Calculated properties

Formula; Space group; Case; Functional; avg. NN distance rNN [Å]; z_max − z_min of the slab's atomic positions [Å]; Minimum atomic pair distance r_min [Å]
NbVO5; Cm; (010) surface, 5.6 Å film; DFT (r2SCAN); 1.741; 4.992; 1.605